| Compound | Space group | System | Functional | Remark | Result |
|---|---|---|---|---|---|
| AlN (aluminum nitride) | - | pair made of a substitutional Li impurity at the Al site and a substitutional Li impurity at the Al site, charge -1, spin 1/2, about C1 symmetry, nucleus: Al with 4 N at 1.86 to 1.95 Å, 1.95 Å from the atom with the most spin | HSE06 | the ground state is unsure | ²⁷Al nuclear quadrupole coupling constant (NQCC) 8.13 MHz; EFG asymmetry parameter η 0.64; Voronoi spin population of the atom 0.006 electrons; net s-electron spin within the atom's projector augmented-wave sphere -0.001 electrons; Nd↑ − Nd↓ in the atom's PAW sphere 0.003 electrons |
| alpha-alumina | #167 | pair made of a substitutional Cl impurity at the O site and a substitutional Cl impurity at the O site, charge +1, spin 1/2, about C1 symmetry, nucleus: Al with 6 O at 1.93 to 2.01 Å, 2.63 Å from the atom with the most spin | r2SCAN on HSE06 geometries | this charge is never the stable one | ²⁷Al nuclear quadrupole coupling constant (NQCC) -4.03 MHz; Voronoi spin population of the atom 0.151 electrons |